{"compound": "GdBi15Te15Se16S", "space_group": "P1", "method": "r2SCAN+rVV10", "remark": "the magnetic order is undecided", "maximum local magnetic moment [μ_B]": 7.00, "volume magnetization μ0M [T]": 0.05, "FM stabilisation energy against the most favourable competing order [meV per magnetic atom]": 0.0}